Q: What does HSE06-D3(BJ)//r2SCAN+rVV10 give for the reaction O-GaEt2* + N2H4 → O-GaEt(NHNH2)* + C2H6 (co-reactant's ligand exchange; following O-H* + GaEt3 → O-GaEt2* + C2H6; the grafted Ga is bonded to one O and one OH of the surface) on α-cristobalite SiO2(101) with a single-silanol density of 4.9 nm⁻² (1.63 nm² cell)?
A: The calculated thin-slab band gap including surface states before the reaction is 5.45 eV, the highest occupied level of the slab relative to the vacuum level before the reaction is -6.72 eV, the energy of the slab's lowest unoccupied state relative to the vacuum level before reaction is -1.28 eV, the calculated final-state band gap Eg of the thin slab (with surface states, without any gas-phase product) is 5.03 eV, the vacuum-aligned highest occupied eigenvalue of the slab in the final state without any gas-phase product is -6.18 eV and the slab LUMO energy relative to vacuum after the reaction step (any gaseous product removed) is -1.15 eV.